{"formula": "Ru5RhAl6", "sg": "P4/mmm, No. 123", "xc": "DFT-PBEsol", "minimum optical phonon frequency ω_min at the Γ point (imaginary modes negative) [cm-1]": 72.79, "phonon resistivity ρph perpendicular to c at room temperature [μΩ-cm]": 7.917, "phonon resistivity ρph parallel to c at room temperature [μΩ-cm]": 12.78, "λep": 0.328, "mean free path of electrons at room temperature [nm]": 8.970}
{"formula": "Tc2As3P5", "sg": "P1, No. 1", "xc": "PET-OMat-S (machine-learned potential)", "minimum optical phonon frequency ω_min at the Γ point (imaginary modes negative) [cm-1]": 103.3}
{"formula": "AuNiIn", "sg": "F-43m", "case": "on the lattice of AuAgIn", "xc": "DFT-PBEsol", "minimum optical phonon frequency ω_min at the Γ point (imaginary modes negative) [cm-1]": 61.14}
{"formula": "RuPdSi2", "sg": "Pmc2_1, No. 26", "xc": "DFT-PBEsol", "minimum optical phonon frequency ω_min at the Γ point (imaginary modes negative) [cm-1]": 110.1}
{"formula": "TiWTaC3", "sg": "Imm2, No. 44", "xc": "SevenNet-l3i5 (machine-learned potential)", "minimum optical phonon frequency ω_min at the Γ point (imaginary modes negative) [cm-1]": 68.69}
{"formula": "Mg2GeS4", "sg": "I-42m, No. 121", "xc": "MACE-MPA-0 (machine-learned potential)", "minimum optical phonon frequency ω_min at the Γ point (imaginary modes negative) [cm-1]": 100.6}
{"formula": "ScCdPd4", "sg": "F-43m, No. 216", "xc": "DFT-HSE06", "minimum optical phonon frequency ω_min at the Γ point (imaginary modes negative) [cm-1]": -60.87}
{"formula": "Zn4TaPN6", "sg": "Cm, No. 8", "xc": "MACE-MPA-0 (machine-learned potential)", "minimum optical phonon frequency ω_min at the Γ point (imaginary modes negative) [cm-1]": 108.5}